compound & space group & case & theory & remark & result \\
\hline
BaIrNiCu & R3m & - & DFT (PBEsol) & - & softest optical mode frequency at q = 0 (negative if unstable) 49.51 cm⁻¹; e-ph resistivity at 300 K (I ∥ ab) 17.31 μΩ-cm; ρ_ph(300 K) along c 65.91 μΩ-cm; electron-phonon interaction constant lambda 0.238; electronic mean free path ℓ at 300 K 14.89 nm \\
V2B3 & Cmcm & +3% uniaxial strain along [100] & PET-OMat-S (machine-learned potential) & - & softest optical mode frequency at q = 0 (negative if unstable) 179.0 cm⁻¹ \\
ScGaAlN3 & Imm2 & +1.5% uniaxial strain along [010] & r2SCAN meta-GGA & - & softest optical mode frequency at q = 0 (negative if unstable) -55.98 cm⁻¹ \\
AuP2 & P2_1/c & - & r2SCAN meta-GGA & - & softest optical mode frequency at q = 0 (negative if unstable) 41.55 cm⁻¹; directionally averaged lattice thermal conductivity κ_L at 300 K 2.958 W m-1 K-1; orientation-averaged phonon thermal conductivity at 300 K for isotopically pure material 2.958 W m-1 K-1 \\
ZrAgZn2 & Fm-3m & - & DFT-LDA & - & softest optical mode frequency at q = 0 (negative if unstable) 131.7 cm⁻¹ \\
Sc4NO3 & Pm-3m & - & SevenNet-0 (machine-learned potential) & - & softest optical mode frequency at q = 0 (negative if unstable) 152.0 cm⁻¹ \\
Sr2MnO3 & Immm & +1% uniaxial strain along [010] & SevenNet-0 (machine-learned potential) & - & softest optical mode frequency at q = 0 (negative if unstable) 75.12 cm⁻¹ \\
TaW2Ti & Imm2 & on the lattice of TaW2Mo & DFT (PBEsol) & - & softest optical mode frequency at q = 0 (negative if unstable) 132.3 cm⁻¹ \\
AgIn2 & R-3m & - & PET-MAD-S 1.6 (machine-learned potential) & doubtful: it relaxed to a cell whose proportions differ from the given one's by over 8% & softest optical mode frequency at q = 0 (negative if unstable) 49.42 cm⁻¹ \\
Sr2ZnPAs & Cmc21 & - & PET-OMat-S+D3(BJ) (machine-learned potential) & - & softest optical mode frequency at q = 0 (negative if unstable) 74.25 cm⁻¹; directionally averaged lattice thermal conductivity κ_L at 300 K 1.747 W m-1 K-1; orientation-averaged phonon thermal conductivity at 300 K for isotopically pure material 1.755 W m-1 K-1 \\
NbRu2Al & Fm-3m & +0.5% biaxial strain in the (001) plane & r2SCAN meta-GGA & - & softest optical mode frequency at q = 0 (negative if unstable) 201.1 cm⁻¹ \\
BaHBrCl & Pm & at 1 GPa & HSE06 hybrid DFT & - & softest optical mode frequency at q = 0 (negative if unstable) 47.08 cm⁻¹ \\
CaPdNiP2 & I-4m2 & +3.6% uniaxial strain along [001], other dimensions held & r2SCAN meta-GGA & - & softest optical mode frequency at q = 0 (negative if unstable) 75.15 cm⁻¹ \\
Cd3ZnO4 & P-43m & -0.5% biaxial strain in the (110) plane & r2SCAN meta-GGA & - & softest optical mode frequency at q = 0 (negative if unstable) 73.70 cm⁻¹ \\
arsenic sulfoiodide & P2_1/m & on the lattice of AsSBr & rVV10 & - & softest optical mode frequency at q = 0 (negative if unstable) 52.92 cm⁻¹ \\
Ba3Sb2O8 & R-3m & - & r2SCAN meta-GGA & - & softest optical mode frequency at q = 0 (negative if unstable) -51.85 cm⁻¹; mean electronic dielectric constant ε_∞ 3.483; n_avg (long-wavelength limit, mean over directions) 1.866; birefringence Δn (n_e − n_o) 0.045 \\
RbNaCdSnS4 & I-4 & - & HSE06 hybrid DFT & - & softest optical mode frequency at q = 0 (negative if unstable) 60.39 cm⁻¹ \\
ZnBiI & Cmcm & - & r²SCAN+D3(BJ) & - & softest optical mode frequency at q = 0 (negative if unstable) 12.44 cm⁻¹ \\
CaTiPt2In & I-4m2 & - & HSE06 hybrid DFT & - & softest optical mode frequency at q = 0 (negative if unstable) 65.62 cm⁻¹ \\
NaFeO3 & R-3 & - & MACE-MPA-0+D3(BJ) (machine-learned potential) & - & softest optical mode frequency at q = 0 (negative if unstable) 157.3 cm⁻¹ \\
CaYPt2 & P4/mmm & - & DFT (PBEsol) & - & softest optical mode frequency at q = 0 (negative if unstable) 74.09 cm⁻¹; e-ph resistivity at 300 K (I ∥ ab) 6.734 μΩ-cm; ρ_ph(300 K) along c 7.088 μΩ-cm; electron-phonon interaction constant lambda 0.202; electronic mean free path ℓ at 300 K 17.61 nm \\
Ge3SSe2 & C2/c & - & PET-OMat-S (machine-learned potential) & - & softest optical mode frequency at q = 0 (negative if unstable) -117.9 cm⁻¹ \\
K2ZnTe2 & Ibam & - & PET-OMAD-S (machine-learned potential) & - & softest optical mode frequency at q = 0 (negative if unstable) 46.49 cm⁻¹ \\
InGa3As3N & Pm & - & PET-MAD-S 1.6 (machine-learned potential) & - & softest optical mode frequency at q = 0 (negative if unstable) 59.78 cm⁻¹ \\
LiCuGa2Se4 & I-42m & - & DFT (PBEsol) & - & softest optical mode frequency at q = 0 (negative if unstable) 66.20 cm⁻¹ \\
Cr3N2 & R-3m & -0.8% uniaxial strain along [1-100] & MACE-MPA-0 (machine-learned potential) & - & softest optical mode frequency at q = 0 (negative if unstable) 142.7 cm⁻¹ \\
GaAl4As3P2 & R3m & - & PET-OMAD-S (machine-learned potential) & - & softest optical mode frequency at q = 0 (negative if unstable) 49.41 cm⁻¹; directionally averaged lattice thermal conductivity κ_L at 300 K 35.41 W m-1 K-1; lattice thermal conductivity κ_⊥ (normal to c) at 300 K 40.62 W m-1 K-1; lattice thermal conductivity κ_L along c at 300 K 25.00 W m-1 K-1; orientation-averaged phonon thermal conductivity at 300 K for isotopically pure material 35.65 W m-1 K-1 \\
LiAg2Si & Fm-3m & - & HSE06 hybrid DFT & - & softest optical mode frequency at q = 0 (negative if unstable) 98.11 cm⁻¹ \\
In3AlPAs3 & R3m & +1.5% uniaxial strain along [1-100] & MACE-MPA-0 (machine-learned potential) & - & softest optical mode frequency at q = 0 (negative if unstable) 37.19 cm⁻¹ \\
Ga2IBr & C2/m & - & PET-OMat-S+D3(BJ) (machine-learned potential) & - & softest optical mode frequency at q = 0 (negative if unstable) 15.75 cm⁻¹ \\
GdScCu2O2Te2 & P4mm & - & HSE06 hybrid DFT & - & softest optical mode frequency at q = 0 (negative if unstable) 42.32 cm⁻¹ \\
LaPtO4 & P-1 & - & DFT (PBEsol) & - & softest optical mode frequency at q = 0 (negative if unstable) 37.93 cm⁻¹ \\